Simulation summary

| crystal | space group | system | functional | remark | result |
|---|---|---|---|---|---|
| reaction Co(acac)3* → Co(CH3C(O)CC(CH3)O)(acac)2* + H* on Co/Si-terminated CoSi2(110) | - | acac: acetylacetonate | harmonic transition-state theory on optB88-vdW//rev-vdW-DF2 | the same calculation in rev-vdW-DF2 missed its lab check on barriers | log10(k_f/s⁻¹) at 200 °C 5.8; log10(k_f/s⁻¹) at 300 °C 7.1; log10(k_f/s⁻¹) at 400 °C 8.0; base-10 logarithm of the per-site reverse rate constant in s⁻¹ at 300 °C and unit coverages -3.7; log10 of the fraction of gas-phase collisions with the surface that lead to reaction at 300 °C 0.0 |
| (2×1)-reconstructed Si(100) surface with one Si–NH2 and one Si–H per dimer, all Si–NH2 on the same side of the row | - | O atom (in CH2O2; bonded to C, and to Si of the surface) of reacted HCOOH (inserted into a surface Si-Si bond), adsorption density 0.85 nm⁻² | r2SCAN on r2SCAN+rVV10 geometries | other products may be lower | ground-state Bader charge of O -1.41 e; Bader charge on O in the core-hole state, including the charge of the hole -0.82 e; adsorbate Bader electron gain in the core-hole state (overstates charge transfer) 0.33 |
| wurtzite-phase Zn0.67Mg0.33O in which sulfur occupies 2.08% of the anion positions | - | σ = 0, single SQS configuration, Zn32Mg16O47S | HSE06 on r2SCAN+rVV10 geometries | this method missed its lab check | computed band-gap energy (counting any defect levels) 3.18 eV |
| interstitial H near the interface of orthorhombic HfO2(100) on amorphous Al2O3 | - | 3.5 Å into the amorphous Al2O3 from interface 1, bonded to 1 O at charge +1, bonded to 2 Al at charge -1 | r2SCAN | one site in one model; a metastable level in HSE06; the same calculation in HSE06 missed its lab check | ε(0/-1) above the valence band of orthorhombic-phase HfO2 1.70 eV |
| F-decorated O vacancy near the interface of amorphous La2O3 on amorphous SiO2 | - | 1.8 Å into the a-La2O3 from interface 1 | HISS | one site in one model; the defect moves or rebonds away from this site; a lower structure may be missing; includes a wider rearrangement of the stack; not checked against measurements | ΔE of the passivation reaction with F2 molecules as reference, E_F = midgap of a-La2O3 (ΔE < 0 exothermic) -4.45 eV; passivation reaction energy with HF as source and 1/2 H2 as by-product, E_F at mid-gap of amorphous La2O3 (negative if exothermic) -1.41 eV |
| reaction Ni(CH2CHCH2)(Cp)* → Ni(CH2CCH2)(Cp)* + H* on Ni-terminated δ-Ni2Si(100) (axes b < a < c) precovered with 3.8 Cl per nm² | - | simulation cell of 1.05 nm² in the surface plane | rev-vdW-DF2 | this method missed its lab check on clean surfaces' barriers; the layer rearranges into a higher form than its reference, and a lower one may exist | E_a from the adsorbed reactant 1.38 eV; apparent activation barrier, referenced to the gas-phase reactant -0.95 eV; transition-state destabilization relative to the clean surface, both energies referenced to the gas (positive = less stable) 0.80 eV |
| 2H-aluminum nitride | - | Zr_Al-Zr_Al pair, charge +1, spin 1/2, about Cs symmetry, nucleus: Al with 4 N at 1.86 to 1.91 Å, 3.11 Å from the atom with the most spin | r2SCAN on HSE06 geometries | - | quadrupole coupling constant C_Q(²⁷Al) -3.46 MHz; net spin within the atom's Voronoi cell 0.058 electrons |
| the reaction HCOOH* → COOH* + H* on Ru(0001) precovered with 5.9 O per nm² | - | 1.02 nm² cell | RPBE//rev-vdW-DF2 | the barrier may be too high, as the path starts above the reactants' lowest state; any barrier to entering the layer is left out | apparent activation barrier, referenced to the gas-phase reactant 0.89 eV |
| substrate-free ZrO2 film with a thickness of 4 cation layers, cut parallel to the (010) plane of the polar Pca21 crystal | - | polar axis along c, 2 H2O adsorbed on each surface per 27 Å² cell | PBEsol on r2SCAN+rVV10 geometries | the same calculation in r2SCAN+rVV10 missed its lab check; the bare film is only metastable; it may have no barrier to the lower form; only metastable | mean H2O uptake energy per molecule, relative to the adsorbate-free film (negative if downhill) -1.562 eV |
| Ir(111) with a quarter monolayer of O adsorbed at fcc hollows in a (2×2) pattern | - | N atom (bonded to 2 H and C, and to Ir of the surface; donating 2 H bonds to O) of intact adsorbed tBuNH2, adsorption density 0.98 nm⁻² | r2SCAN+rVV10 | - | bonded N–H distance 1.02 Å; bonded N–C distance 1.51 Å; N–Ir(surf) bond length 2.18 Å; d_min(H···O) as H-bond donor 2.22 Å; height above the topmost non-hydrogen atom of the adsorbate-free surface 1.0 Å |
| added K atom in a-HfSiO4 | - | q = +1, E_F = E_g/2 above the VBM, average of the lowest-energy sites of all cells | PBEsol on r2SCAN geometries | not checked against measurements; a learned potential made the glass; the glass settled further in some cells | solution energy with respect to elemental bulk K -2.81 eV; dissolution energy with respect to a free K atom -3.74 eV |
| SnS2 monolayer on a polar CuGaP2Se6 monolayer | - | √3×√3 supercell stacked on 1×1 with a 30° rotation, lattice mismatch taken up by the polar layer, whose dipole points away from the SnS2 on its side without Cu | rev-vdW-DF2 with spin-orbit coupling | not checked against measurements | ΔE_v (SnS2 edge minus polar-layer edge) -0.939 eV; vacuum-aligned VBM of SnS2 (vacuum taken below the polar layer) -6.456 eV; conduction band offset ΔE_c (SnS2 minus polar layer) -0.076 eV; conduction-band minimum (CBM) energy of SnS2, with the vacuum level below the polar layer set to zero -4.914 eV |
| alpha-quartz SiO2 | P3221 | Hf on Si's site next to interstitial Na, charge 0, spin 1/2, about C1 symmetry, nucleus: Hf with 4 O at 1.95 to 2.03 Å, part of the defect and with the most spin | HSE06 | hardly checked against measurements for such a metal; this charge is never the stable one; the orbital term is left out, and may be large; the isotropic part lacks core polarization | isotropic hyperfine coupling constant of ¹⁷⁷Hf 654 MHz; ¹⁷⁷Hf anisotropic hyperfine parameter b (A∥ = a + 2b) 4.38 MHz |
| beta-Ga2O3 | C2/m | N on O's site next to Zn on Ga's site, charge +2, spin 1, on the Ga site with 4 O at a mean 1.84 Å and the O site with 3 Ga at a mean 1.91 Å, about C1 symmetry, nucleus: Zn with 3 O at 1.85 to 1.91 Å and 1 N at 2.20 Å, part of the defect, 2.2 Å from the atom with the most spin | PBEsol on HSE06 geometries | the ground state is unsure | ⁶⁷Zn electric quadrupole coupling e²qQ/h 51.9 MHz; net spin within the atom's Voronoi cell 0.057 electrons |
| Ge(100)-(2×1), with one SH and one H on each dimer, and every SH on the same side of the row | - | band of the Ge-S stretch of SH bonded to Ge (4 modes per cell), 1.3 nm² cell | r2SCAN+rVV10 | - | average bond length for the stretching mode 2.247 Å; Cartesian harmonic force constant k coupling the two atoms along their bond 10.2 eV/Å² |
| decomposition of adsorbed Al(CH3)2Cl to adsorbed Al(CH3)Cl and CH3 over Al/Rh-terminated RhAl(110) with 15.8 preadsorbed rhodium atoms per square nanometer | - | simulation cell of 1.01 nm² in the surface plane | RPBE//rev-vdW-DF2 | an adsorbed state may be short-lived; it may split as it lands; no saddle, as the path falls straight to the products; the top lies below the separated reactants or products | proposed-path barrier height above the adsorbed initial state -0.11 eV |